We ran r²SCAN-D4//ωB97X-D3(BJ) on the RuCl2⁻ + OH channel of dissociative attachment to RuCl2(OH) in the gas phase (remark: not checked against measurements; a ground state's spin is unsure) and found that its minimum energy thermochemically required for the reaction at 0 K is 0.29 eV.
We ran r²SCAN+rVV10 on the reaction [C5H7O2]* + Ru(dmbd)(CO)3 → [C5H7O2]Ru(dmbd)(CO)2* + CO (Ru(dmbd)(CO)3 = tricarbonyl(2,3-dimethylbutadiene)ruthenium) at a full inhibitor layer of acetylacetone (enol) (bound by Hacac + NH2* → C5H7O2* + NH3; 3.4 per nm²) on amorphous Si3N4 with surface densities of 4.3 NH2 and 4.3 NH per nm² (1.16 nm² cell) (remark: not checked against measurements; an unconfirmed saddle; its edge-sharing tetrahedra may be unusually reactive; one patch of a glass that a learned potential made; the slab has a lower form) and found that its ΔE‡ relative to the separated reactants is 1.01 eV and its transition-state energy relative to the adsorbed state is 1.60 eV.
When monoclinic (P21/c) HfO2 with Al on 6.25% of the cation sites and Nb on 6.25% of the cation sites (clamped to the polar phase's (001) plane at +2% biaxial strain, in its own lowest orientation, one quasi-random Hf28Al2Nb2O64 cell) is calculated with DFT-LDA (remark: not checked against measurements), the calculated E_g (counting any defect levels) is 3.03 eV.
When CF4 on the Ru(0001) surface covered by one monolayer of H occupying fcc threefold hollows (coverage 0.99 per nm², intact) is calculated with r²SCAN+rVV10, the net Bader charge of the adsorbate is -0.03 e and the Δφ upon adsorption is -0.06 eV.
We ran r²SCAN on a Ga atom (bonded to 4 O; 3.19 Å from the defect) at interstitial H (charge -1; as H on metal; nearest metals Zn at 1.6 Å, Ga at 1.8 Å, In at 3.1 Å, Ga at 3.2 Å and Ga at 3.2 Å) in In-Ga-Zn oxide (amorphous, 1:2:1 metal atomic ratio) (remark: not checked against measurements; a learned potential made the glass; usually not the lowest form at this charge; without the cell's charged background, about 0.2 eV higher per unit of positive charge; with the core hole its sign may differ) and found that its initial-state Ga 1s core-level binding energy shift relative to the Ga average in the defect-free film is 0.12 eV and its initial-state Ga 1s core-level binding energy shift relative to the same atom in the defect-free structure is 0.00 eV.
We ran DFT-LDA on polar orthorhombic (Pca21) Hf0.5Zr0.5O2 with Mg on 3.12% of the cation sites and compensating vacancies on 1.56% of the O sites ((001) film at +1% biaxial strain, one quasi-random Zr16Hf15MgO63 cell, single domain, axis 1 the long one and 3 along the polarization as counted from fluorite) (remark: not checked against measurements) and found that its stiffness matrix element C44 is 83 GPa, its stiffness matrix element C55 is 82 GPa and its stiffness matrix element C66 is 117 GPa.
We ran scalar-relativistic CCSD(T) on an isolated Tc⁰–I⁰ atom pair (lowest electronic state found, classical scattering by the repulsive part of the potential, by centre-of-mass energy) (remark: not checked against measurements) and found that its elastic momentum-transfer cross section Q_m at 100 eV is 5.57 Å², its elastic momentum-transfer cross section Q_m at 300 eV is 3.56 Å², its elastic momentum-transfer cross section Q_m at 1000 eV is 1.95 Å² and its elastic momentum-transfer cross section Q_m at 3000 eV is 1.06 Å².
When an extra Al atom in phosphosilicate glass with one P to eight Si (Fermi level at mid-gap) is calculated with r²SCAN+rVV10 on r²SCAN geometries (remark: not checked against measurements; the glass is a bond-switching model), the preferred charge state is 1 e.
We ran LAK + Landauer transport on Ta substituting for Ni at the Σ3 (112)[1-10] symmetric tilt grain boundary in CsCl-type NiAl (1.24 solute atoms per nm²) (remark: the same calculation in r2SCAN missed its lab check on pure metals' clean boundaries; may not be converged) and found that its solute contribution to the specific grain boundary resistance is 0.347 fΩ m², its specific resistance is 0.654 fΩ m², its mean probability of electron backscattering at the interface is 40.6 % and its Landauer conductance per unit cross-sectional area is 0.6208 ×10¹⁵ S/m².
We ran r²SCAN on F migration by the interstitial mechanism in rutile SnO2 [P42/mnm] (path: the lowest for long-range travel along one line, charge +1) (remark: not checked against measurements) and found that its migration energy ΔE_m is 1.58 eV.
When the reaction CH3CH2CH2CH2* → CH3CH2CH2CH* + H* on Al-terminated Al3Ti(110) is calculated with harmonic transition-state theory on r²SCAN+rVV10//rev-vdW-DF2 (remark: the same calculation in rev-vdW-DF2 missed its lab check on barriers), the log10(k_f/s⁻¹) at 200 °C is 3.6, the log10(k_f/s⁻¹) at 300 °C is 5.2, the log10(k_f/s⁻¹) at 400 °C is 6.4 and the log10 of the reverse rate constant in s⁻¹ at 300 °C, per site at unit coverages is 6.5.
When the gas-phase reaction BCl(NH2)2 → BCl(NH2) + NH2 is calculated with PBE0-D3(BJ), the reactant B-N distance to the leaving group is 1.404 angstrom, the total WMBO to the leaving ligand is 1.23, the relaxed stretching force constant of the bond being broken is 628 N/m, the q_Bader(LG), reactant (LG = leaving group) is -0.74 e and the electronic dissociation energy to unrelaxed fragments is 557 kJ mol⁻¹.